{"formula": "sodium niobium telluride NaNbTe2", "sg": "P63/mmc, No. 194", "case": "temperature: 600, bands: hse06, doping: 20", "xc": "Boltzmann transport at a constant relaxation time (r²SCAN's bands fitted to HSE06's, with spin-orbit coupling)", "Seebeck coefficient with 10²⁰ holes per cm³ at 600 K from the bands alone [μV/K]": 195, "conductivity mass with 10²⁰ holes per cm³ at 600 K [mₑ]": 0.63, "complexity factor with 10²⁰ holes per cm³ at 600 K": 2.0, "peak power factor with holes at 600 K for 10 fs [μW/(cm K²)]": 17.8, "peak power factor with holes at 600 K for 10 fs along the best axis [μW/(cm K²)]": 23.7, "ratio of the best axis's peak power factor with holes at 600 K to the worst axis's at that doping": 3.8}